Simulation summary

[PET-OMat-S (machine-learned potential)] Na2AcSbTe4 (space group P2/m), neutral Te interstitial, 32-atom cell, from the pure elements: defect formation enthalpy ΔHf = 0.5 eV
[PBEsol] AlAg3 (space group C2/c), Au_Ag (next to 8 Ag and 4 Al), 1 out of 24: substitutional energy = -0.4 eV
[optPBE-vdW] PdLa (space group Pnma): density of states N(E) averaged over approximately EF ± 0.4 eV = 0.768 states/eV per atom
[r2SCAN+SOC] Pd2Pt5Y (space group Pbam), Zn_Pd, 1 out of 8 (remark: doubtful: it includes the strain energy of another functional's geometry): substitutional energy = -0.7 eV
[MEAM (force field)] NiCoMn2 (space group I-4m2): atomic volume = 12 Å^3/atom
[HISS] Cr2CoB2 (space group P4/mbm), (101) surface, 5.2 Å film (remark: doubtful): theoretical band gap = 0.4 eV
[PBEsol] InCuCoSc (space group F-43m), neutral In_Cu, periodic cell with 32 atoms: density of states N(E) averaged over approximately EF ± 0.4 eV = 0.746 states/eV per atom, spin polarization near the Fermi level = -7.06 %, maximum local spin moment = 0.420 μ_B
[HSE06] Al10Ga2SiAs5Sb6 (space group Cm), distant pair (remark: doubtful: it includes the strain energy of another functional's geometry): binding energy Eb of the defect pair (negative for attraction) = 0.035 eV
[r2SCAN+D3(BJ)-ATM] hcp Al (10-11) surface (space group P6_3/mmc), slab thickness = 10.9 Å: work function = 4.2 eV; vs expt.: Al (Fm-3m): work function = 4.1 eV (metal in Al-SiO2-Si contact)
[r2SCAN+SOC] ZnNi3Y2Ge4 (space group P-4m2), In_Zn, 1 out of 4 (remark: doubtful: it includes the strain energy of another functional's geometry): substitutional energy = 0.7 eV
[SCAN] AlB2P2As (100) surface (space group I-4m2), slab thickness = 6.9 Å: work function = 5.0 eV
[optB88-vdW] NiHfAs2 (space group Pnma), (001) surface, 13.0 Å film: density of states N(E) averaged over approximately EF ± 0.2 eV = 0.598 states/eV per atom
[TASK] ordered Mg0.4Cd0.6S0.2Se0.8 (11-20) surface (space group R3m), slab thickness = 4.2 Å: theoretical band gap = 3.8 eV
[MS-B86bl] SnSr4O6 (space group R-3c), Sb_Sn, 1 out of 4: net spin magnetic moment per cell = 0.994 μ_B, maximum local spin moment = 0.225 μ_B
[HSE06] Sc2Rh3Ga (space group P-3m1), (10-10) surface, 3.8 Å film (remark: doubtful: it includes the strain energy of another functional's geometry): surface energy = 2.0 J m-2
[r2SCAN] NiEu2BaO5 (100) surface (space group Immm), slab thickness = 3.8 Å (remark: doubtful: the cell isn't fully relaxed): net magnetization = 1.6 Bohr magnetons per atom
[LDA] Ga3BP4 (space group Amm2), neutral P_i, 32-atom simulation cell, with respect to the elemental phases (remark: doubtful: it includes the strain energy of another functional's geometry): defect formation enthalpy ΔHf = 0.7 eV
[HSE06] BaScAuTe3 (space group P21/m): theoretical band gap = 0.8 eV
[PBEsol] ordered Cs0.5K0.5NaTe (11-20) surface (space group P-3m1), slab thickness = 10.7 Å: CBM depth below vacuum = 2.2 eV
[PET-OMat-S (machine-learned potential)] CoNi7Ge4 (space group Pm), neutral Ge vacancy (site 2 of 4), 24-atom cell, from the pure elements: defect formation enthalpy ΔHf = 2.0 eV
[PBEsol] ZnScLa2 (space group P4mm): θD^el = 230.9 K
[r2SCAN] VCr4Te8 (space group P-3m1), Br_Te (4-fold site), 1 out of 16 (remark: doubtful: it includes the strain energy of another functional's geometry): substitutional energy = -0.7 eV
[PBEsol] AlHf2B6 (10-10) surface (space group P6/mmm), slab thickness = 9.2 Å: work function = 4.3 eV
[HSE06] SnAl2Ag9 (space group P4/mmm), neutral C_i, periodic cell with 24 atoms: density of states N(E) averaged over approximately EF ± 0.4 eV = 0.243 states/eV per atom
[vdW-DF-cx] RhW, (110) film, thickness ≈ 8 Å, indexed as {100} in the underlying cubic cell, Ir substituted for the outermost Rh: density of states N(E) averaged over approximately EF ± 0.2 eV = 1.022 states/eV per atom
[SCAN+rVV10] SnNbS2Se2 (space group P-3m1), Al_Sn, 1 out of 4: density of states N(E) averaged over approximately EF ± 0.4 eV = 0.322 states/eV per atom
[r2SCAN] InPt2MgBa (space group I-4m2): density of states N(E) averaged over approximately EF ± 0.4 eV = 0.455 states/eV per atom
[r2SCAN] Ge5Si7 (space group Pm), neutral V_Ge (site 2 of 5), periodic cell with 24 atoms: average nearest-neighbor outward relaxation at the defect site = -0.555 Å, displacement d_max of the most displaced host atom = 1.927 Å
[HSE06] SnCa2Te3 (space group C2/m), Pb_Sn, 1 out of 5: theoretical max. energy gap near EF = 1.690 eV, theoretical highest occupied to lowest unoccupied eigenvalue gap = 1.690 eV
[HSE06] CdHg6SeTe4S2 (space group Cm): atomic volume = 32 Å^3/atom
[PBEsol+DMFT] NiFe7 (space group P4/mmm): largest paramagnetic-state d-shell local moment at long times = 0.957 μ_B, maximum short-time (τ = 0) d-shell moment = 2.030 μ_B
[SevenNet-l3i5+D3(BJ) (machine-learned potential)] YbOBr (space group P4/nmm), sheet, 3 layers: cleaving energy = 0.3 J m-2